First-principles data

Formula	System	Theory	Remark	Activation energy for molecular desorption from the Arrhenius equation at 250 °C [eV]	log10 of the molecular desorption rate constant in s⁻¹ at 150 °C	log10 of the molecular desorption rate constant in s⁻¹ at 250 °C	log10 of the molecular desorption rate constant in s⁻¹ at 350 °C	log10 of the molecular desorption rate constant in s⁻¹ at 450 °C
amorphous HfO2 with 6.7 OH per nm²	diethylzinc adsorbed, 1.19 nm² cell	transition-state theory on optB88-vdW//r²SCAN+rVV10	not checked against measurements; one patch of a glass that a learned potential made	0.91	6.3	8.4	9.8	10.8